Computed values

Crystal & Space group & Method & Result \\
\hline
Al2GaCo & Cmcm, No. 63 & r²SCAN+rVV10 & average volume per atom 14 Å^3/atom \\
InPdSr & Pnma, No. 62 & HSE & formation enthalpy -0.8 eV per atom \\